With r2SCAN+rVV10, we obtain for NaLi2Sb (Fm-3m, #225) a calculated smallest valence-to-conduction band separation at the same k-point of 2.47 eV.
With r2SCAN, we obtain for cubic perovskite rubidium tantalate a ΔHf of -2.83 eV atom⁻¹.
With r2SCAN, we obtain for Mg5Tc2N8 (Pc, #7) an average volume per atom of 13.4 Å3/atom.
Calculations on Ba3ZnO (Cmcm) with r2SCAN yield a calculated bandgap of 0.00 eV.
With HSE06, we obtain for HfVO3 (R-3, #148) a calculated smallest valence-to-conduction band separation at the same k-point of 3.34 eV, a D_calc of 7.79 g/cc and an energy relative to the most stable decomposition products of 64 meV per atom.
Calculations on hexagonal lanthanum oxysulphide (P-3m1, #164) with G0W0 from r2SCAN yield a calculated Eg^QP (G₀W₀) of 4.68 eV.
Calculations on Nb4W5 (Im-3m) with a learned potential, on slabs that it relaxed and DFT didn't yield an area-weighted surface energy of the Wulff shape (MLIP-relaxed slabs, no DFT relaxation) of 3.26 J/m², a fractional contribution of the dominant facet family to the Wulff surface area, using MLFF-relaxed rather than DFT-relaxed slabs of 80 %, a Wulff shape flatness (MLIP-relaxed slabs, no DFT relaxation) of 1, an equilibrium crystal shape (ECS) elongation from MLFF-relaxed slabs without DFT relaxation of 1 and a sphericity of the equilibrium crystal shape from slabs relaxed with a machine-learning potential rather than DFT of 0.94.
Calculations on Zr2Si3 (Pmma, #51) with r2SCAN yield a D_calc of 5.18 g/cc, an energy relative to the most stable decomposition products of 3 meV per atom, a crystal binding energy relative to isolated atoms of 5.86 eV atom⁻¹ and a total DOS at the Fermi energy of 0.23 per eV per atom.
Calculations on the neutral v_Se defect in Mg2AlSiSe4 (P-3m1, #164) (Se-rich limit) with HSE06 yield an E_f of 2.33 eV.
Calculations on Rb4Hf5O12 (P-3, #147) with r2SCAN+rVV10 yield a D_calc of 7.15 g/cc, an energy relative to the most stable decomposition products of 33 meV per atom and a crystal binding energy relative to isolated atoms of 6.60 eV atom⁻¹.
With r2SCAN, we obtain for Al23Ge6RuO48 (Pm) an average volume per atom of 10.0 Å3/atom.
With r2SCAN+rVV10, we obtain for NaCl-type yttrium monotelluride a D_calc of 6.22 g/cc, a crystal binding energy relative to isolated atoms of 4.97 eV atom⁻¹ and a total DOS at the Fermi energy of 0.561 per eV per atom.